{"compound": "B2 PdMn", "system": "neutral palladium vacancy (V_{Pd}), supercell of 32 atoms", "method": "r²SCAN", "mean density of states in a window of roughly ±0.4 eV centred on EF [states/eV per atom]": 0.474, "net magnetic moment of the simulation cell (spin only) [Bohr magnetons]": 0.000, "highest spin magnetic moment among all atomic sites [Bohr magnetons]": 4.217}
{"compound": "VGaO3 (vanadium gallium oxide)", "space_group": "R-3", "method": "vdW-DF2", "remark": "doubtful", "mean density of states in a window of roughly ±0.4 eV centred on EF [states/eV per atom]": 0.394, "spin polarization near the Fermi level [%]": 99.57}
{"compound": "Si2CGe", "space_group": "P-4m2", "system": "gallium replacing silicon (Ga_{Si}), Ga doping level: 6.25%", "method": "PBE", "mean density of states in a window of roughly ±0.4 eV centred on EF [states/eV per atom]": 0.164}
{"compound": "NbW2S6 (niobium tungsten sulfide)", "system": "bismuth replacing sulfur (Bi_{S}) (next to 1 Nb and 2 W) in a sheet, 1 out of 30", "method": "GFN1-xTB (tight binding)", "mean density of states in a window of roughly ±0.4 eV centred on EF [states/eV per atom]": 0.529}
{"compound": "Y-Pd compound Y3Pd4", "space_group": "R-3", "system": "neutral interstitial nitrogen atom (N_{i}), supercell of 28 atoms", "method": "PBEsol", "mean density of states in a window of roughly ±0.4 eV centred on EF [states/eV per atom]": 0.474}
{"compound": "Ta2NbSi6 (tantalum niobium silicide)", "space_group": "C222", "system": "neutral niobium vacancy (V_{Nb}), supercell of 36 atoms", "method": "r²SCAN+rVV10", "mean density of states in a window of roughly ±0.4 eV centred on EF [states/eV per atom]": 0.291}
{"compound": "ordered Zr0.75Ti0.25Si", "space_group": "Pm", "method": "PBEsol", "mean density of states in a window of roughly ±0.4 eV centred on EF [states/eV per atom]": 0.342}
{"compound": "La6In8GaGe (lanthanum indium gallium germanide)", "space_group": "I4/m", "method": "revPBE", "mean density of states in a window of roughly ±0.4 eV centred on EF [states/eV per atom]": 0.632}
{"compound": "Hf4N3 (hafnium nitride)", "space_group": "I4/mmm", "system": "neutral nitrogen vacancy (V_{N}) (site 1 of 2), supercell of 35 atoms", "method": "PBEsol", "mean density of states in a window of roughly ±0.4 eV centred on EF [states/eV per atom]": 0.439}
{"compound": "NiLaBN", "space_group": "P4/nmm", "system": "sulfur replacing nitrogen (S_{N}), S doping level: 25%", "method": "AM05", "mean density of states in a window of roughly ±0.4 eV centred on EF [states/eV per atom]": 0.418}
{"compound": "R8 germanium", "space_group": "R-3", "system": "neutral interstitial hydrogen atom (H_{i}), biaxially strained by +1% in the (0001) plane, cell of 32 atoms", "method": "GFN1-xTB (tight binding)", "mean density of states in a window of roughly ±0.4 eV centred on EF [states/eV per atom]": 0.202}
{"compound": "ordered Hf0.25Ti0.75Si", "space_group": "Pm", "system": "aluminum replacing silicon (Al_{Si}) (site 1 of 4), Al doping level: 6.25%", "method": "r²SCAN", "mean density of states in a window of roughly ±0.4 eV centred on EF [states/eV per atom]": 0.377}
{"compound": "IrPdGe", "space_group": "P4/nmm", "system": "neutral Ge vacancy, 24-atom cell", "method": "LDA", "mean density of states in a window of roughly ±0.4 eV centred on EF [states/eV per atom]": 0.789}
{"compound": "Mg-Ce-Pd compound MgCePd", "space_group": "P-62m", "method": "PBEsol", "mean density of states in a window of roughly ±0.4 eV centred on EF [states/eV per atom]": 3.082, "spin polarization near the Fermi level [%]": 47.96, "highest spin magnetic moment among all atomic sites [Bohr magnetons]": 0.621}
{"compound": "titanium(III) nitride", "space_group": "I4/mmm", "system": "with -1% equibiaxial strain applied parallel to (001)", "method": "LDA", "mean density of states in a window of roughly ±0.4 eV centred on EF [states/eV per atom]": 0.387}
{"compound": "Co4NiSi10", "space_group": "P-1", "method": "LDA", "mean density of states in a window of roughly ±0.4 eV centred on EF [states/eV per atom]": 0.292}
{"compound": "Pt-Ni-Al compound Pt3NiAl6", "space_group": "P3m1", "system": "copper replacing platinum (Cu_{Pt}) (site 2 of 3), 1 out of 9", "method": "r²SCAN+SOC", "mean density of states in a window of roughly ±0.4 eV centred on EF [states/eV per atom]": 0.194}
{"compound": "Co-Al compound Co2Al5", "space_group": "P63/mmc", "system": "silicon replacing aluminum (Si_{Al}) (next to 10 Al and 3 Co), 1 out of 20", "method": "r²SCAN", "remark": "doubtful: the average over energy may be far from the value at the Fermi level itself, and can even change the other way", "mean density of states in a window of roughly ±0.4 eV centred on EF [states/eV per atom]": 0.261}
{"compound": "InGaScSb3 (indium gallium scandium antimonide)", "space_group": "I4mm", "system": "mercury replacing indium (Hg_{In}), 1 out of 5", "method": "r²SCAN", "mean density of states in a window of roughly ±0.4 eV centred on EF [states/eV per atom]": 0.426}
{"compound": "Au-Pb-Bi compound Au4PbBi", "space_group": "I-4m2", "system": "indium replacing bismuth (In_{Bi}), -0.8% biaxial strain in the (001) plane, 1/4 doping", "method": "PBE", "mean density of states in a window of roughly ±0.4 eV centred on EF [states/eV per atom]": 0.324}
{"compound": "TiTaNb2C4 (titanium tantalum niobium carbide)", "space_group": "P4mm", "system": "vanadium replacing niobium (site 2 of 2), 1 out of 8", "method": "r²SCAN+SOC", "mean density of states in a window of roughly ±0.4 eV centred on EF [states/eV per atom]": 0.333}
{"compound": "Zr3TiSSe7", "space_group": "P3m1", "system": "neutral selenium vacancy (V_{Se}) (site 1 of 7), supercell of 36 atoms", "method": "PBE+D3(BJ)", "mean density of states in a window of roughly ±0.4 eV centred on EF [states/eV per atom]": 0.316}
{"compound": "CuIn5Se8 (copper indium selenide)", "space_group": "F-43m", "system": "neutral antisite copper on the selenium sublattice (Cu_{Se}) (next to 1 Cu and 3 In), supercell of 28 atoms", "method": "PBEsol", "mean density of states in a window of roughly ±0.4 eV centred on EF [states/eV per atom]": 0.191}
{"compound": "Sc5Si3 (scandium silicide)", "space_group": "P63/mcm", "system": "titanium replacing scandium (Ti_{Sc}) (8-fold site), Ti doping level: 10%", "method": "TPSS", "remark": "doubtful: the average over energy may be far from the value at the Fermi level itself, and can even change the other way", "mean density of states in a window of roughly ±0.4 eV centred on EF [states/eV per atom]": 0.744}